Task: estimate the HSE06 (partly with r²SCAN force constants) + T-matrix and Boltzmann transport result for P on O's site in monoclinic HfO2 in P21/c (threefold O site, charge +1, P relaxed off the site, like an interstitial beside a vacancy, no free-carrier scattering, 1e20 defects/cm³, averaged over directions) (remark: the same calculation in r2SCAN missed its lab check on dopants that give free carriers; the defect's scattering is probably a little low; the host's anharmonic force constants fit less well than usual).
Answer: lattice thermal conductivity (T = 300 K, boundary mean free path Λ$_b$ = 20 nm) 4.48 W/(m K), lattice thermal conductivity (T = 300 K, boundary mean free path Λ$_b$ = 100 nm) 6.54 W/(m K) and lattice thermal conductivity (T = 300 K, boundary mean free path Λ$_b$ = 1000 nm) 8.96 W/(m K)

Q: What does PBEsol (partly with r²SCAN force constants) + T-matrix and Boltzmann transport give for a Si substitutional on Zn (Si$_{\mathrm{Zn}}$) in zinc-blende ZnSe in F-43m, no. 216 (charge +2, no free-carrier scattering, 1e20 defects/cm³) (remark: the same calculation in r2SCAN missed its lab check on dopants that give free carriers; the defect's scattering is probably a little low)?
A: The lattice thermal conductivity (T = 300 K, boundary mean free path Λ$_b$ = 20 nm) is 3.12 W/(m K), the lattice thermal conductivity (T = 300 K, boundary mean free path Λ$_b$ = 100 nm) is 5.97 W/(m K) and the lattice thermal conductivity (T = 300 K, boundary mean free path Λ$_b$ = 1000 nm) is 10.6 W/(m K).

Task: estimate the HSE06 (partly with r²SCAN force constants) + T-matrix and Boltzmann transport result for a F interstitial (F$_{\mathrm{i}}$) in corundum-type Ga$_2$O$_3$ (charge -1, no free-carrier scattering, 1e20 defects/cm³) (remark: the same calculation in r2SCAN missed its lab check on dopants that give free carriers; the defect's scattering is probably a little low).
Answer: κ$_L$ (⊥ c, 300 K) 13.2 W/(m K) and phonon thermal conductivity parallel to the c-axis at T = 300 K 14.6 W/(m K)

Q: What does r²SCAN + T-matrix and Boltzmann transport give for a Sn substitutional on P (Sn$_{\mathrm{P}}$) in zinc-blende AlP in F-43m, no. 216 (charge +1, 2 unpaired electrons, no free-carrier scattering, 1e20 defects/cm³) (remark: this method missed its lab check on dopants that give free carriers; the defect's scattering is probably a little low; leaves out scattering by the defect's spin or reorientation; rough, as its electronic state depends on the k-points)?
A: The lattice thermal conductivity κ$_L$ at 300 K including only the force-constant perturbation of the defect is 33.3 W/(m K).

Task: estimate the HSE06 (partly with r²SCAN force constants) + T-matrix and Boltzmann transport result for an Au substitutional on Zn (Au$_{\mathrm{Zn}}$) in wurtzite ZnO (charge +1, Au relaxed off the site, no free-carrier scattering, 1e20 defects/cm³, averaged over directions) (remark: the same calculation in r2SCAN missed its lab check on dopants that give free carriers; the defect's scattering is probably a little low).
Answer: lattice thermal conductivity (T = 300 K, boundary mean free path Λ$_b$ = 20 nm) 8.57 W/(m K), lattice thermal conductivity (T = 300 K, boundary mean free path Λ$_b$ = 100 nm) 14.0 W/(m K) and lattice thermal conductivity (T = 300 K, boundary mean free path Λ$_b$ = 1000 nm) 20.0 W/(m K)

Task: estimate the PBEsol (partly with r²SCAN force constants) + T-matrix and Boltzmann transport result for a H substitutional on Te (H$_{\mathrm{Te}}$) in zinc-blende ZnTe (charge +1, H relaxed off the site, like an interstitial beside a vacancy, no free-carrier scattering, 1e20 defects/cm³) (remark: the same calculation in r2SCAN missed its lab check on dopants that give free carriers; the defect's scattering is probably a little low).
Answer: lattice thermal conductivity κ$_L$ at 300 K including only the force-constant perturbation of the defect 6.47 W/(m K)

Q: What does HSE06 (partly with r²SCAN force constants) + T-matrix and Boltzmann transport give for Co on C's site in 3C-SiC in F-43m (charge +2, 1 unpaired electron, Co relaxed off the site, like an interstitial beside a vacancy, no free-carrier scattering, 1e20 defects/cm³) (remark: the same calculation in r2SCAN missed its lab check on dopants that give free carriers; the defect's scattering is probably a little low; leaves out scattering by the defect's spin or reorientation; may not be converged in the phonon mesh; from a small supercell, whose images affect the defect strongly; rough, as a distortion around the defect is nearly unstable)?
A: The lattice thermal conductivity κ$_L$ at 300 K including only the force-constant perturbation of the defect is 167 W/(m K).

Task: estimate the r²SCAN + T-matrix and Boltzmann transport result for a N substitutional on O (N$_{\mathrm{O}}$) in bixbyite In$_2$O$_3$ in Ia-3, no. 206 (charge -1, no free-carrier scattering) (remark: this method missed its lab check on dopants that give free carriers; the defect's scattering is probably a little low).
Answer: κ$_{ph}$ (T = 300 K, n$_{def}$ = 1 × 10¹⁷ cm⁻³) 13.4 W/(m K), κ$_{ph}$ (T = 300 K, n$_{def}$ = 1 × 10¹⁸ cm⁻³) 13.4 W/(m K), k$_L$ (300 K, defect conc. 1e19 cm⁻³) 13.4 W/(m K), 300 K lattice thermal conductivity at a defect density of 1E20 cm-3 13.2 W/(m K) and κ$_{ph}$ (T = 300 K, n$_{def}$ = 1 × 10²¹ cm⁻³) 11.8 W/(m K)

Q: What does PBEsol (partly with r²SCAN force constants) + T-matrix and Boltzmann transport give for a Cu interstitial (Cu$_{\mathrm{i}}$) in cubic C in Fd-3m, no. 227 (neutral, 1 unpaired electron, 1e20 defects/cm³) (remark: the same calculation in r2SCAN missed its lab check; leaves out scattering by the defect's spin or reorientation; rough, as its electronic state depends on the k-points; the force constants are rough)?
A: The lattice thermal conductivity (T = 300 K, boundary mean free path Λ$_b$ = 20 nm) is 57.6 W/(m K), the lattice thermal conductivity (T = 300 K, boundary mean free path Λ$_b$ = 100 nm) is 131 W/(m K) and the lattice thermal conductivity (T = 300 K, boundary mean free path Λ$_b$ = 1000 nm) is 206 W/(m K).

Q: What does PBEsol (partly with r²SCAN force constants) + T-matrix and Boltzmann transport give for a Mn substitutional on Sn (Mn$_{\mathrm{Sn}}$) in tetragonal rutile SnO$_2$ (neutral, 3 unpaired electrons, 1e20 defects/cm³, averaged over directions) (remark: the same calculation in r2SCAN missed its lab check; leaves out scattering by the defect's spin or reorientation)?
A: The lattice thermal conductivity at 300 K with defect scattering from the mass difference only is 34.9 W/(m K) and the lattice thermal conductivity κ$_L$ at 300 K including only the force-constant perturbation of the defect is 34.9 W/(m K).

Task: estimate the PBEsol (partly with r²SCAN force constants) + T-matrix and Boltzmann transport result for a Pb substitutional on Zn (Pb$_{\mathrm{Zn}}$) in rhombohedral GaInZnO$_4$ in R3m, no. 160 (ordered model, charge +2, no free-carrier scattering, averaged over directions) (remark: the same calculation in r2SCAN missed its lab check on dopants that give free carriers; the defect's scattering is probably a little low; the real, disordered material conducts heat much less well).
Answer: κ$_{ph}$ (T = 300 K, n$_{def}$ = 1 × 10¹⁷ cm⁻³) 22.7 W/(m K), κ$_{ph}$ (T = 300 K, n$_{def}$ = 1 × 10¹⁸ cm⁻³) 22.5 W/(m K), k$_L$ (300 K, defect conc. 1e19 cm⁻³) 21.1 W/(m K), 300 K lattice thermal conductivity at a defect density of 1E20 cm-3 15.8 W/(m K) and κ$_{ph}$ (T = 300 K, n$_{def}$ = 1 × 10²¹ cm⁻³) 8.12 W/(m K)

Task: estimate the r²SCAN + T-matrix and Boltzmann transport result for a Si interstitial (Si$_{\mathrm{i}}$) in cubic GaAs (neutral, 1e20 defects/cm³) (remark: this method missed its lab check; its structure depends on the supercell's size).
Answer: lattice thermal conductivity (T = 300 K, boundary mean free path Λ$_b$ = 20 nm) 4.94 W/(m K), lattice thermal conductivity (T = 300 K, boundary mean free path Λ$_b$ = 100 nm) 8.29 W/(m K) and lattice thermal conductivity (T = 300 K, boundary mean free path Λ$_b$ = 1000 nm) 11.2 W/(m K)